Formula	Space group	System	Method	Result
TiNbSi4	F222, No. 22	-1.5% isotropic strain within the (001) plane	PET-OMat-S (machine-learned potential)	strain energy 7.081 meV atom⁻¹; average in-plane normal stress (+ tensile, − compressive) -5.269 GPa
Zr2VRu3Si3	Amm2, No. 38	-	LDA	electronic density of states near the Fermi level (within about 0.2 eV) 0.757 states/eV per atom; highest spin moment of any atom 0.000 Bohr magnetons